Computed values

At the HSE06+SOC level, n-type conduction in SnZnF$_{4}$ (P$\bar{1}$) shows a S at carrier concentration 1e+18 cm⁻³ and T = 600 K of -546 μV K⁻¹, a S at carrier concentration 1e+19 cm⁻³ and T = 600 K of -349 μV K⁻¹, a S at carrier concentration 1e+20 cm⁻³ and T = 600 K of -165 μV K⁻¹ and a S at carrier concentration 1e+21 cm⁻³ and T = 600 K of -82 μV K⁻¹.